First-principles data

* amorphous InGaZnO4 of low density (4.75 g/cm³), O atom (neighbours Ga at 1.84 Å (which has 4 O), In at 2.16 Å (3 O), In at 2.19 Å (6 O); 2.89 Å from the defect) at an O vacancy (charge +1; the missing O was bonded to 2 In and 1 Zn; nearest metals In at 2.1 Å, Zn at 2.5 Å, In at 2.5 Å, Ga at 3.1 Å and Ga at 3.6 Å): r²SCAN (remark: a learned potential made the glass; this form is never the stable one in HSE06) s-channel spin population in the atom's projector augmented-wave sphere 0.011 electrons, p-orbital spin population in the atom's PAW sphere 0.053 electrons